Calculations on TaMoC2 [P-6] (on the lattice of TaNbC2) with r2SCAN yield an avg. NN distance rNN of 2.139 Å and an average of the 6 shortest interatomic distances from the Mo site of 2.206 Å.
With DD-r²SCANH, we obtain for ScBiO2I2 [P4mm] a calculated bandgap energy of 3.36 eV.
Calculations on Ag2ZnPbS4 [I-4] with r²SCAN50 yield a calculated minimum vertical band gap of 3.054 eV.
Calculations on the strontium calcium germanide SrCa3Ge4 [Cm] (ε_[100] = +1%, uniaxial) with HSE12s yield a calculated bandgap energy of 0.00 eV.